First-principles data

Formula; Space group; System; experiment; Method; Remark; Result
rock-salt TiN; Fm-3m; +2% uniaxial strain along [001]; unstrained TiN (cubic, Fm-3m): density = 5.4 g/cm³ (293 K); DFT (PBE); -; "density ρ 5.294 g/cm^3; average nearest-neighbor distance 2.116 angstrom; minimum first-shell coordination distance d_min of N 2.116 angstrom; longest N–neighbour distance in the first coordination sphere 2.166 angstrom; mean transverse strain ε_trans -0.344 %"
Ta3WSi2; C2, monoclinic; under +2.4% shear between [001] and [010]; -; DFT (r2SCAN); -; "mean density of states in a window of roughly ±0.4 eV centred on EF 0.572 states/eV per atom; total energy per atom referenced to zero strain 3.582 meV per atom; shearing stress 3.063 GPa"
InGaSb2; P3m1, trigonal; -; -; PET-OMat-S (machine-learned potential); -; "Hill shear modulus 20.90 GPa; modulus of elasticity (Hill average) 53.17 GPa; C11 68.31 GPa; C12 27.70 GPa; C13 19.07 GPa; C33 81.37 GPa"
C3Sn3N8; P-6, hexagonal; pressurized to 10 GPa; -; DFT (PBE); doubtful: the gap is so narrow that the bands may be inverted; reciprocal of the direction-averaged inverse hole effective mass 0.898 m_0
In5Sb3As2; I-4m2, tetragonal; -2.25% biaxial strain parallel to (001); "unstrained InAs0.4Sb0.6 (alloy, F-43m): optical gap = 0.1 eV (298 K, approximate composition of gap minimum; may be raised by Moss-Burstein shift, optical absorption)"; hybrid DFT (HSE06); -; calculated band gap 0.00 eV
InGaAlP3; Imm2, orthorhombic; -; -; DFT (PBE); -; calculated band gap 1.36 eV
Al5Sb4As; I-4, tetragonal; -; -; DFT (PBEsol); -; "polycrystalline shear wave velocity 2.714 km/s; elastic-constant Debye temperature TD 296.9 K"
AlBa2NbO6; P4/mmm, tetragonal; -; -; DFT (PBEsol); -; "Hill shear modulus 110.4 GPa; modulus of elasticity (Hill average) 272.0 GPa; C11 323.6 GPa; C12 105.5 GPa; C13 106.3 GPa"